melt-quenched amorphous La0.66Ti0.34O1.67 was studied in r2SCAN+rVV10 (remark: a learned potential made the glass), where its volumetric mass density equals 5.578 g cm⁻³, its elastic modulus (E) equals 89.4 GPa, its cation coordination number (mean) equals 6.40, its average distance between bonded atoms equals 2.332 Å and its formation energy per atom equals -3.64 eV atom⁻¹.
melt-quenched amorphous LaZrSiYOxNy (La:Zr:Si:Y = 41:27:23:9, O:N = 74:26) was studied in DFT (r2SCAN) (remark: a learned potential made the glass), where its dielectric constant κ (static) equals 21.6.
melt-quenched amorphous SiCaOxNy (Si:Ca = 89:11, O:N = 48:52) was studied in r2SCAN with HSE06's shift (remark: a learned potential made the glass), where its calculated Tauc optical gap equals 5.04 eV and its index of refraction (n) for 633 nm light equals 1.811.
Within r2SCAN with HSE06's shift, amorphous La31Hf28Al27Ti14 oxide (remark: a learned potential made the glass) is found to have a calculated Tauc optical gap of 4.60 eV and an index of refraction (n) for 633 nm light of 1.988.
melt-quenched amorphous La0.62Zr0.26Hf0.12O1.69 was studied in DFT (r2SCAN) (remark: a learned potential made the glass), where its dielectric constant κ (static) equals 25.8.
melt-quenched amorphous Si0.62Ba0.38O1.62 was studied in r2SCAN+rVV10 (remark: a learned potential made the glass), where its volumetric mass density equals 3.837 g cm⁻³, its elastic modulus (E) equals 60.4 GPa, its cation coordination number (mean) equals 5.41, its average distance between bonded atoms equals 2.267 Å and its formation energy per atom equals -3.15 eV atom⁻¹.
Within r2SCAN+rVV10, melt-quenched amorphous Al0.55Ti0.3Y0.15O1.65 (remark: a learned potential made the glass) is found to have a volumetric mass density of 3.788 g cm⁻³, an elastic modulus (E) of 136 GPa, a cation coordination number (mean) of 5.22, an average distance between bonded atoms of 1.951 Å and a formation energy per atom of -3.36 eV atom⁻¹.
melt-quenched amorphous Sn0.63In0.37O1.81 was studied in r2SCAN+rVV10 (remark: a learned potential made the glass), where its volumetric mass density equals 6.738 g cm⁻³, its elastic modulus (E) equals 126 GPa, its cation coordination number (mean) equals 5.87, its average distance between bonded atoms equals 2.103 Å and its formation energy per atom equals -1.77 eV atom⁻¹.
melt-quenched amorphous Hf0.5Ti0.39Mg0.11O1.89 was studied in r2SCAN+rVV10 (remark: a learned potential made the glass), where its volumetric mass density equals 6.876 g cm⁻³, its elastic modulus (E) equals 135 GPa, its cation coordination number (mean) equals 5.95, its average distance between bonded atoms equals 2.038 Å and its formation energy per atom equals -3.50 eV atom⁻¹.
Within r2SCAN with HSE06's shift, melt-quenched amorphous Hf0.87Ta0.13O2.065 (remark: a learned potential made the glass) is found to have a calculated Tauc optical gap of 5.18 eV and an index of refraction (n) for 633 nm light of 2.089.
melt-quenched amorphous Si0.67La0.33O1.835 was studied in DFT (r2SCAN) (remark: a learned potential made the glass), where its dielectric constant κ (static) equals 9.75.
melt-quenched amorphous La0.5Hf0.24Lu0.13Zr0.13O1.685 was studied in r2SCAN with HSE06's shift (remark: a learned potential made the glass), where its calculated Tauc optical gap equals 5.25 eV and its index of refraction (n) for 633 nm light equals 2.063.
Within r2SCAN with HSE06's shift, amorphous Ge34Sb30Te36 (remark: a learned potential made the glass; this method failed a lab check: Tauc gap, between like materials) is found to have a calculated Tauc optical gap of 0.242 eV.
melt-quenched amorphous SiAlOxNy (Si:Al = 80:20, O:N = 26:74) was studied in r2SCAN with HSE06's shift (remark: a learned potential made the glass), where its calculated Tauc optical gap equals 4.81 eV and its index of refraction (n) for 633 nm light equals 1.916.
Within DFT (r2SCAN), a-Zr0.67B0.33 (remark: a learned potential made the glass) is found to have a volumetric mass density of 6.141 g cm⁻³, an average coordination number Z of 11.4, an average distance between bonded atoms of 2.894 Å and a formation energy per atom of -0.250 eV atom⁻¹.
amorphous Hf76Al18La6 oxynitride with 24% N was studied in r2SCAN with HSE06's shift (remark: a learned potential made the glass), where its calculated Tauc optical gap equals 3.98 eV and its index of refraction (n) for 633 nm light equals 2.194.